DFT results

With HSE06, we obtain for the Al–In complex (Al_Si–In_Si) in Si (elemental silicon) (charge -1, spin 1/2, about C3v symmetry, nucleus: In with 3 Si at 2.52 Å and 1 Al at 2.71 Å, part of the defect, 2.71 Å from the atom with the most spin) a N↑ − N↓ in the atom's Voronoi cell of 0.255 electrons, a s contribution to the site's PAW-sphere spin magnetisation of 0.013 electrons, a l = 1 component of the spin population in the atom's PAW sphere of 0.265 electrons and an atomic d spin population ρd (PAW sphere) of 0.016 electrons.